At the PBE0-D4//rev-vdW-DF2 level, solid Zn(C8H14NO)2 (C8H14NO has SMILES CCCN=C(C)C=C(C)[O-]) (molecular crystal structure, sp. gr. C2, primitive cell containing 2 f.u.) (remark: the same calculation in rev-vdW-DF2 missed its lab check on differences between like compounds; melting and decomposition are ignored; this method overstates metal-organics' vapor pressures, on average over tenfold) shows a log10 of the vapor pressure in Pa (25 °C) of -2.7, a log10 of the vapor pressure in Pa (125 °C) of 2.7, a log10 of the vapor pressure in Pa (175 °C) of 4.4, a log10 of the vapor pressure in Pa (225 °C) of 5.8 and a sublimation temperature at a vapor pressure of 1 Torr of 385 K.

According to HSE06 hybrid DFT, C on Si's site next to F on C's site in 4H-SiC (P63mc) (4H polytype, charge 0, spin 1/2, on the hexagonal site of Si and the quasi-cubic site of C, about Cs symmetry, nucleus: C with 3 C at 1.57 Å, part of the defect and with the most spin) has an isotropic ¹³C hyperfine coupling a of 109 MHz, an axial ¹³C hyperfine coupling b (A∥ = a + 2b) of 63.8 MHz, a net spin on the atom (in its Voronoi cell) of 0.598 electrons, a net s spin on the atom (in its PAW sphere) of 0.027 electrons and a net p spin on the atom (in its PAW sphere) of 0.348 electrons.

At the RPBE//rev-vdW-DF2 level, the reaction IrCp(CO)2* + O* → Ir(cyclo[CCHCHCHCH])(CO)2* + OH* on Ir(211) precovered with 7.7 O per nm² (lateral cell area: 1.82 nm²) (remark: the clean surface's cell may differ in width) shows an energy of the transition state less that on the clean surface, both relative to the gas of 3.40 eV.

According to PBEsol on rescaled r2SCAN geometries, a free-standing 1.05 nm thick (0001) film of VSi2 (P6222) (5 atomic layers) has a density of states at the Fermi level of 0.688 states/(eV atom).

According to HSE06 hybrid DFT, F on O's site next to Nb on Hf's site in monoclinic HfO2 (P21/c) (charge 0, spin 1, on the O site with 3 Hf at a mean 2.08 Å, about C1 symmetry, nucleus: F with 2 Hf at 2.12 to 2.23 Å and 1 Nb at 2.22 Å, part of the defect, 2.22 Å from the atom with the most spin) (remark: in a test radical the isotropic part was over 25% off the all-electron value) has a principal ¹⁹F hyperfine value (smallest in size) of -5.99 MHz, a principal ¹⁹F hyperfine value (middle in size) of -17.9 MHz, a principal ¹⁹F hyperfine value (largest in size) of 20.0 MHz and a core-polarization part of the isotropic ¹⁹F hyperfine coupling of -7.23 MHz.

At the optB86b-vdW on r2SCAN geometries level, Mn at an interstitial site in IrSi (Pnma, #62) shows a magnetic moment of Mn of 1.55 μB.

At the PBEsol ΔSCF on r2SCAN+rVV10 geometries level, a Si atom (in C4H13N2O3Si; bonded to O and 2 N, and to O of the surface) of the adsorbed product of the step O-SiH(NMe2)2* + O3 → O-Si(NMe2)2(OOOH)* (earlier: SiH(NMe2)3 binds at O-H and loses NMe2 as HNMe2) on α-cristobalite SiO₂(101) surface with 4.9 single silanol groups per nm² (θ = 0.61 nm⁻²) (remark: not checked against measurements; the product may have lower forms) shows a core-level Si 2p3/2 binding-energy shift (relative to Si bonded to H and 3 N in gaseous SiH(NMe2)3) of 1.50 eV.

According to HSE06 at r2SCAN's lattice, a pair made of a C atom occupying an O lattice site and a Si atom occupying a Hf lattice site in ZrHfO₄ (Pc, #7) (polar orthorhombic phase, Hf and Zr in alternate (001) planes, charge +2, at a 4-fold site of O, C1 symmetry, local vibrational mode: the highest of 3) (remark: its lab check passed, but had no case like this) has a harmonic wavenumber of 1025 cm-1.

According to HSE06 hybrid DFT, polar orthorhombic (Pca21) ZrO2 with Mg on 3.12% of the cation sites, compensating vacancies on 1.56% of the O sites and uncompensated vacancies on 3.12% of the O sites (stress-free, one quasi-random Zr31MgO61 cell, single domain, axis 1 the long one and 3 along the polarization as counted from fluorite) (remark: not checked against measurements) has a piezoelectric constant d31 of -1.3 pm/V, a piezoelectric constant d32 of -2.0 pm/V, a piezoelectric constant d15 of 0.4 pm/V and a piezoelectric constant d24 of 13.1 pm/V.

According to ωB97X-D3(BJ), the protolytic elimination of HCl from Ta(CH₃)₃Cl₂ + HBr to form Ta(CH₃)₃BrCl in the gas phase has a Ta-Cl distance (reacting bond in the first reactant) of 2.33 Å, a Ta-Cl Mayer bond order (reacting bond in the first reactant) of 1.11, a Hirshfeld charge on the Ta in the first reactant of 0.68 e, a H-Br distance (reacting bond in the second reactant) of 1.42 Å and a H-Br Mayer bond order (reacting bond in the second reactant) of 0.99.

According to rev-vdW-DF2, the cyclo-CH₂CH₂CH₂CH₂CH₂CH adsorption structure on RuAl(110) with Al/Ru surface termination has a net Bader charge on the adsorbate of -0.29 e, a work function change on adsorption (one adsorbate per 1.01 nm²) of -0.96 eV and a highest harmonic wavenumber of the adsorbate of 2982 cm-1.

At the TASK level, H_i near the SiO₂/4H-SiC interface on the polar c-plane faces (3.1 Å into a-SiO₂ from interface 2 (C-face 4H-SiC(000-1)/SiO₂), coordinated by 1 O in charge state +1, by 1 O in charge state -1) (remark: one site in one model; its rebonding leaves an atom further out short of a bond; the H stays a proton, with its electrons on the stack's own atoms; the same calculation in HSE06 missed its lab check) shows an effective correlation energy U (charge 0) of 1.64 eV.

At the RPBE level, an intact Hf–O bond near the interface of non-crystalline HfO₂ on a monolayer of WS₂ (2.2 Å into the amorphous HfO2 from interface 1, total charge 0, reaction: Hf-O + HF → Hf-F + H-O) (remark: one path at one site in one model; not checked against measurements) shows an energy of the final state relative to the neutral site alone and HF in the gas of -0.19 eV.

According to DFT (PBEsol), the W monomer on Ru(0001) with a quarter of the first-layer atoms replaced by Ir (remark: the same calculation in r2SCAN+rVV10 missed its lab check on metal adatoms; the added element's arrangement is assumed) has an adsorption energy from the free atom (negative if bound) of -7.550 eV.

According to HSE06 on r2SCAN geometries, one extra Rh atom in a BPSG network with three B and two P to every 14 Si (defect charge 0, ensemble average over cells) (remark: not checked against measurements; the glass is a bond-switching model) has a barrier to migrate 10 Å from its lowest site of 1.39 eV.

At the rev-vdW-DF2 level, interstitial Si in the Nb(110) subsurface (Si areal density 1.6 nm⁻², energetically preferred site between 2.15 and 4.3 Å deep) (remark: this method missed its lab check on pure metals; metastable, as a structure with a displaced host atom lies lower) shows an absorption energy (Si taken from solid Si, negative if exothermic) of 1.94 eV and an energy relative to Si on the surface of 2.36 eV.

At the r2SCAN meta-GGA level, the recoil ejection of F from the surface of fluorinated anatase TiO2(001), with 4.7 terminal F per nm² (1.28 nm² slab at 0 K, outermost F launched along the outward normal, 1 bond to substrate Ti) shows a length of its F-Ti bond to the surface (before the kick) of 1.76 Å, a Bader charge of the kicked F (before the kick) of -0.57 e and a mean Bader charge of the Ti bonded to it (before the kick) of 2.27 e.

At the HSE06 ΔSCF on r2SCAN+rVV10 geometries level, a surface O atom (bonded to H and 2 Zr, and to Hf of the adsorbate; 0.2 Å above the adsorbate-free surface's top heavy atom) beside the adsorbed product of the step O-Hf(NEtMe)3* + H2O → O-Hf(NEtMe)2(OH)* + HNEtMe (earlier: Hf(NEtMe)4 binds at O-H and loses NEtMe as HNEtMe) on hydroxylated m-ZrO₂(001) at a bridging OH coverage of 7.5 nm⁻² (θ = 0.93 nm⁻²) (remark: its lab check passed, but had no case like this; the product may have lower forms) shows a core-level O 1s binding energy (from the vacuum level of the adsorbate-free surface, calibrated to one measured line) of 537.17 eV and a core-level O 1s binding-energy shift (relative to the substrate's own line) of 2.12 eV.

At the r2SCAN with a full core hole level, an O atom (neighbours Zn at 2.03 Å (which has 4 O), Zn at 2.09 Å (4 O), In at 2.10 Å (6 O), In at 2.20 Å (6 O)) in amorphous 4:2:3 indium-gallium-zinc oxide (quenched, defect-free, sample ID 5, 1 eV broadening applied, energy calibrant: measured ZnO peak) (remark: not checked against measurements; a learned potential made the glass) shows a peak cross-section of the O K-edge absorption (1st of 2 peaks) of 0.93 Mb and a peak cross-section of the O K-edge absorption (2nd of 2 peaks) of 1.00 Mb.

According to r2SCAN meta-GGA, AlTi (P4/mmm, #123) (L1_0 phase under (110) equibiaxial tension with the out-of-plane stress relaxed) (remark: past the first instability in r2SCAN) has a mean in-plane true stress (at 18% biaxial strain) of 22.4 GPa, a mean in-plane true stress (at 20% biaxial strain) of 22.8 GPa, a mean in-plane true stress (at 22% biaxial strain) of 22.9 GPa, a mean in-plane true stress (at 24% biaxial strain) of 22.7 GPa and a mean in-plane true stress (at 26% biaxial strain) of 22.3 GPa.

According to LAK with a full core hole on r2SCAN geometries, an O atom (neighbours Zn at 1.99 Å (which has 4 O), In at 2.11 Å (6 O), Zn at 2.16 Å (5 O), In at 2.20 Å (6 O)) in amorphous In-Zn oxide (In:Zn = 1:3) (defect-free, quenched sample 5, rearranged to a lower form, 1 eV broadening, energy scale calibrated to ZnO's measured peak) (remark: not checked against measurements; a learned potential made the glass) has a peak cross-section of the O K-edge absorption (1st of 4 peaks) of 1.03 Mb, a peak cross-section of the O K-edge absorption (2nd of 4 peaks) of 0.76 Mb, a peak cross-section of the O K-edge absorption (3rd of 4 peaks) of 0.89 Mb and a peak cross-section of the O K-edge absorption (4th of 4 peaks) of 0.38 Mb.

According to r2SCAN+rVV10 on rescaled rev-vdW-DF2 geometries, interstitial Cl in the Ti(0001) subsurface (Cl areal density 1.9 nm⁻², energetically preferred site between 2.15 and 4.3 Å deep) (remark: the same calculation in rev-vdW-DF2 missed its lab check on pure metals; magnetic, but relaxed without spin) has an absorption energy (Cl taken from gaseous HCl minus ½ H2, negative if exothermic) of -0.29 eV and an energy relative to Cl on the surface of 2.86 eV.

At the r2SCAN meta-GGA level, a Ga atom (bonded to 5 O; 2.81 Å from the defect) at an O vacancy (charge +2; the missing O was bonded to 1 In and 2 Ga; nearest metals Ga at 2.6 Å, In at 2.6 Å, Ga at 2.8 Å, Ga at 3.0 Å and Ga at 3.2 Å) in amorphous 1:4:1 indium-gallium-zinc oxide (remark: not checked against measurements; a learned potential made the glass; without the cell's charged background, about 0.2 eV higher per unit of positive charge; with the core hole its sign may differ) shows an initial-state Ga 1s binding-energy shift (relative to its element's mean in the defect-free film) of 0.23 eV and an initial-state Ga 1s binding-energy shift (relative to the same atom without the defect) of 0.27 eV.

At the LAK on r2SCAN geometries level, Sn-doped InSb (F-43m, 4.5×10²⁰ cm⁻³, 3.12% of In sites substituted) (periodically repeated neutral impurity, at the pure host's r2SCAN+rVV10 lattice constants, SOC not included) (remark: not checked against measurements) shows a Fermi level above the conduction band edge (undoped host with as many electrons in rigid bands) of 0.861 eV and a density of states at the Fermi level (undoped host with as many electrons in rigid bands) of 2.7e+21 per eV per cm³.